Calculated properties

La3CuAg2 (P4/mmm) | r2SCAN meta-GGA | volume: 26.6 Å³/atom
Pt5Ag3 (C2/m) | r2SCAN meta-GGA | volume: 15.9 Å³/atom
Al1 Fe2 W1 (P4/mmm, tetragonal) | r2SCAN meta-GGA | volume: 13.3 Å³/atom
MnCr2TaO8 (Cmmm) | r²SCAN+U | volume: 10.1 Å³/atom
Tl2AgMoCl6 (R-3m) | r²SCAN+U+rVV10 | volume: 26.7 Å³/atom
Au2 Ga2 Sr1 Y1 (P-3m1, trigonal) | r2SCAN meta-GGA | volume: 22.9 Å³/atom
Ga6 Pt3 Y1 (P2_1/m, monoclinic) | r2SCAN meta-GGA | volume: 17.5 Å³/atom
Ag1 Au1 Se1 (C2/m, monoclinic) | r2SCAN meta-GGA | volume: 23.0 Å³/atom